Simulation summary

GGA-PBEsol gives the (010) surface plane of In₄Sn₅ intermetallic (space group #12) (7.2 Å slab) a γ_surf of 0.42 J/m2.
MACE-MPA-0 (machine-learned potential) gives the (010) surface of PdNiAu2Sn6 (space group P21/c) (9.6 Å film) a γ_surf of 0.51 J/m2.
LDA predicts that the (010) surface plane of cesium selenide (Cs₂Se) (space group #43) (4.8 Å slab) (remark: doubtful: it includes the strain energy of another functional's geometry) has a γ_surf of 0.13 J/m2.
PET-OMat-S (machine-learned potential) gives the (0001) surface plane of MnPt₂Sn₄ intermetallic (space group #166) (9.1 Å slab) a γ_surf of 0.54 J/m2.
N12 gives the (112̄0) surface plane of NiPtBi₂ intermetallic (space group #164) (4.3 Å slab) (remark: doubtful: it includes the strain energy of another functional's geometry) a γ_surf of 0.50 J/m2.
HISS gives the (010) surface plane of Ag₅In₂Sn₂ intermetallic (space group #2) (10.2 Å slab) (remark: doubtful: it includes the strain energy of another functional's geometry) a γ_surf of 0.52 J/m2.
HSE gives the (100) surface of GdCuOSe (space group P4/nmm) (7.8 Å film) (remark: doubtful: it includes the strain energy of another functional's geometry) a γ_surf of 0.90 J/m2.
LDA predicts that the (112̄0) surface plane of Au₂Cu₂Sn₃Bi intermetallic (space group #156) (8.6 Å slab) (remark: doubtful: it includes the strain energy of another functional's geometry) has a γ_surf of 1.01 J/m2.
r2SCAN+SOC gives the (101) surface of Ti4GeSi (space group P4/mcc) (7.7 Å film) (remark: doubtful: it includes the strain energy of another functional's geometry) a γ_surf of 2.11 J/m2.
PET-OMat-S (machine-learned potential) predicts that the (010) surface plane of gold indium antimonide (Au₃In₂Sb) (space group #63) (7.4 Å slab) has a γ_surf of 0.45 J/m2.
HISS gives the (100) surface plane of CrPtNi₃ intermetallic (space group #12) (6.3 Å slab) (remark: doubtful: it includes the strain energy of another functional's geometry) a γ_surf of 1.99 J/m2.
r²SCAN predicts that the (010) surface plane of lanthanum gold silicide (La₃Au₂Si₄) (space group #12) (8.5 Å slab) has a γ_surf of 1.21 J/m2.